- CsRbY2Se4 [P-6m2, hexagonal]: r²SCAN electron band mass 0.53 m₀
- Si3Ge2Sn [I-4m2, tetragonal]: rSCAN electron band mass 0.28 m₀
- Ge2O3 [R-3]: rVV10 electron band mass 1.35 m₀
- NaAgS [Cmme, orthorhombic]: TASK electron band mass 0.41 m₀
- Sr4GeTeI2 [P2/m, monoclinic]: HISS electron band mass 0.37 m₀
- CsMgAs [P4/nmm, tetragonal]: PBEsol electron band mass 0.38 m₀
- AgAuCdSiS4 [I-4]: r²SCAN electron band mass 0.18 m₀
- InGeS3 [P-31m, trigonal]: r2SCAN+D3(BJ) electron band mass 0.23 m₀
- Al2GaBAs4 [Pmm2, orthorhombic]: PBEsol+D4 (remark: doubtful) electron band mass 0.21 m₀
- Zn4HgSeTe4 [I-4]: WC electron band mass 0.06 m₀
- ScAgS2 [C2]: vdW-DF3-opt1 electron band mass 0.83 m₀
- La2LuAlO6 [P21/c, monoclinic]: WC (remark: doubtful) electron band mass 2.29 m₀